1. interstitial H atom in the vicinity of the a-HfO<sub>2</sub>/a-Al<sub>2</sub>O<sub>3</sub> interface, d = 1.1 Å from interface 1 into a-Al<sub>2</sub>O<sub>3</sub>, bonding: 1 O (q = +1), 1 Al + 1 Hf (q = -1): HISS (remark: one site in one model; a metastable level in HSE06; the same calculation in HSE06 missed its lab check) transition level above valence band of amorphous HfO2 (0/-1) 2.65 eV
2. O vacancy with added N near the amorphous HfO<sub>2</sub>/amorphous SiO<sub>2</sub> interface, 5.5 Å from interface 1 on the amorphous HfO<sub>2</sub> side: TASK (remark: one site in one model; the same calculation in HSE06 missed its lab check) transition level above valence band of amorphous HfO2 (0/-1) 1.64 eV
3. near-interface oxygen vacancy in a-La<sub>2</sub>O<sub>3</sub>/a-HfO<sub>2</sub>, 3-coordinated site (all Hf) in amorphous HfO<sub>2</sub>, 3.2 Å away from interface 2: DFT-HSE06 (remark: one site in one model; the glass itself may hold the carrier; this method missed its lab check) transition level above valence band of amorphous HfO2 (-1/-2) 4.95 eV, transition level below conduction band of amorphous HfO2 (-1/-2) 0.61 eV